DFT results

r2SCAN ΔSCF on r2SCAN+rVV10 geometries predicts that an O atom (in a molecule with no bond to the surface; bonded to C and Si) of intact adsorbed SiPh(OMe)3 on amorphous SiO2 with 4.1 OH per nm² (coverage 0.69 per nm²) (remark: not checked against measurements; one small patch, and a learned potential made the glass; the surface is metastable, as it has a lower form) has a core-level O 1s binding-energy shift (relative to O bonded to C and Si in gaseous SiPh(OMe)3) of 0.18 eV, an initial-state part of the O 1s shift (relative to O bonded to C and Si in gaseous SiPh(OMe)3) of 0.79 eV and a final-state (screening) part of the O 1s shift (relative to O bonded to C and Si in gaseous SiPh(OMe)3) of -0.61 eV.